Computed values

transition-state theory on optB88-vdW//r2SCAN+rVV10 run on clean Ru(0001) surface, RuO4 adsorbed on a full inhibitor layer of thiophene (bound by thiophene → C4H4S*; 2.5 per nm²), less one molecule per cell,, 1.57 nm² supercell, gas pressure 10 Pa (remark: not checked against measurements; with estimated vibrations) finished: log10 of the equilibrium fractional coverage by the intact molecule, ignoring reactions (250 °C) = 0.0
transition-state theory on ωB97M-V//r2SCAN+rVV10 run on amorphous Ta2O5 with 4.7 OH per 100 Å² of surface, bis(ethylcyclopentadienyl)ruthenium adsorbed on a full inhibitor layer of aniline (bound by aniline + OH* → C6H6N* + H2O; 3.9 per nm²), less one molecule per cell,, 1.27 nm² supercell, gas pressure 10 Pa (remark: not checked against measurements; crowded by its periodic images; one patch of a glass that a learned potential made; the slab has a lower form; with estimated vibrations) finished: log10 of the equilibrium fractional coverage by the intact molecule, ignoring reactions (250 °C) = -7.1
transition-state theory on r2SCAN+rVV10 run on clean W(110) surface, bis(cyclopentadienyl)dimethylhafnium adsorbed on a full inhibitor layer of ethanol (bound by EtOH → C2H5O* + ½ H2; 6.7 per nm²), 1.48 nm² supercell, gas pressure 10 Pa (remark: not checked against measurements; with estimated vibrations) finished: log10 of the equilibrium fractional coverage by the intact molecule, ignoring reactions (250 °C) = -8.9
transition-state theory on HSE06-D3(BJ)//r2SCAN+rVV10 run on amorphous SiO2 with 4.1 OH per 100 Å² of surface, MoCl5 adsorbed on a full inhibitor layer of methanesulfonic acid (bound by MeSO3H + OH* → CH3SO3* + H2O; 3.4 per nm²), 1.45 nm² supercell, gas pressure 10 Pa (remark: not checked against measurements; one patch of a glass that a learned potential made; the slab has a lower form; with estimated vibrations) finished: log10 of the equilibrium fractional coverage by the intact molecule, ignoring reactions (400 °C) = -7.9
transition-state theory on rev-vdW-DF2//r2SCAN+rVV10 run on clean Mo(110) surface, tricarbonyl(cycloheptatriene)molybdenum adsorbed on a full inhibitor layer of acetylacetone (enol) (bound by Hacac → C5H7O2* + ½ H2; 3.3 per nm²), less one molecule per cell,, 1.54 nm² supercell, gas pressure 10 Pa (remark: not checked against measurements; with estimated vibrations) finished: log10 of the equilibrium fractional coverage by the intact molecule, ignoring reactions (250 °C) = -4.5
transition-state theory on rev-vdW-DF2//r2SCAN+rVV10 run on amorphous TiO2 with 4.1 OH per 100 Å² of surface, bis(ethylcyclopentadienyl)ruthenium adsorbed on a full inhibitor layer of 3-hexyne (bound by hexyne + H* → C6H11*; 2.7 per nm²), less one molecule per cell,, 1.46 nm² supercell, gas pressure 10 Pa (remark: not checked against measurements; one patch of a glass that a learned potential made; with estimated vibrations) finished: log10 of the equilibrium fractional coverage by the intact molecule, ignoring reactions (250 °C) = -6.0
transition-state theory on ωB97M-V//r2SCAN+rVV10 run on amorphous Si3N4 with 4.3 NH2 and 4.3 NH per nm², methoxo(methyl)bis(methylcyclopentadienyl)hafnium adsorbed, 1.16 nm² cell, gas at 10 Pa (remark: not checked against measurements; one patch of a glass that a learned potential made; the slab has a lower form) finished: log10 of the equilibrium fractional coverage by the intact molecule, ignoring reactions (250 °C) = -5.4
transition-state theory on rev-vdW-DF2//r2SCAN+rVV10 run on bare TiN(100), tetrakis(dimethylamido)zirconium adsorbed on a full inhibitor layer of acetylacetone (enol) (bound by Hacac → C5H7O2* + ½ H2; 3.4 per nm²), less one molecule per cell,, 1.78 nm² cell, gas at 10 Pa (remark: not checked against measurements; with estimated vibrations) finished: log10 of the equilibrium fractional coverage by the intact molecule, ignoring reactions (250 °C) = -11.3
transition-state theory on rev-vdW-DF2//r2SCAN+rVV10 run on bare Cu(111), (dimethylamino)dimethyl(3,3,3-trifluoropropyl)silane adsorbed, 0.88 nm² cell, gas at 10 Pa (remark: this method missed its lab check on desorption; crowded by its periodic images) finished: log10 of the equilibrium fractional coverage by the intact molecule, ignoring reactions (250 °C) = -8.2
transition-state theory on HSE06-D3(BJ)//r2SCAN+rVV10 run on amorphous Al2O3 with 7.2 OH per 100 Å² of surface, MoO2Cl2 adsorbed on a full inhibitor layer of butyl(dimethylamino)dimethylsilane (bound by SiMe2(nBu)(NMe2) + H* → SiC6H15* + C2H7N; 2.7 per nm²), less one molecule per cell,, 1.11 nm² supercell, gas pressure 10 Pa (remark: not checked against measurements; one patch of a glass that a learned potential made; the reference layer relaxed to a lower form; the slab has a lower form; with estimated vibrations) finished: log10 of the equilibrium fractional coverage by the intact molecule, ignoring reactions (400 °C) = -5.6
transition-state theory on rev-vdW-DF2//r2SCAN+rVV10 run on disordered RuO2 layer on Ru(0001), with 3.8 OH per nm² (a model of ruthenium's native oxide), tricarbonyl(trimethylenemethane)ruthenium adsorbed on a full inhibitor layer of aniline (bound by aniline + OH* → C6H6N* + H2O; 3.8 per nm²), less one molecule per cell,, 1.57 nm² cell, gas at 10 Pa (remark: not checked against measurements; its electronic state is in doubt; one patch of a glass that a learned potential made; with estimated vibrations) finished: log10 of the equilibrium fractional coverage by the intact molecule, ignoring reactions (250 °C) = -6.9
transition-state theory on rev-vdW-DF2//r2SCAN+rVV10 run on monoclinic ZrO2(-111), hydroxylated (4.5 bridging OH per nm²), MoO2Cl2 adsorbed on a full inhibitor layer of acetic acid (bound by AcOH + OH* → C2H3O2* + H2O; 4.5 per nm²), 1.33 nm² supercell, gas pressure 10 Pa (remark: not checked against measurements; with estimated vibrations) finished: log10 of the equilibrium fractional coverage by the intact molecule, ignoring reactions (400 °C) = -4.9
transition-state theory on rev-vdW-DF2//r2SCAN+rVV10 run on amorphous HfO2 with 6.7 F per nm², aniline adsorbed, 1.19 nm² cell, gas at 10 Pa (remark: not checked against measurements; includes a rearrangement of the surface; one patch of a glass that a learned potential made; the slab has a lower form) finished: log10 of the equilibrium fractional coverage by the intact molecule, ignoring reactions (250 °C) = -1.4
transition-state theory on optB88-vdW//r2SCAN+rVV10 run on OH-covered wurtzite CoO(0001) (5.7 bridging OH/nm²) as a model for the native oxide on Co, acetic acid adsorbed, 1.40 nm² supercell, gas pressure 10 Pa (remark: not checked against measurements; this method nearly closes the oxide's gap) finished: log10 of the equilibrium fractional coverage by the intact molecule, ignoring reactions (250 °C) = -6.0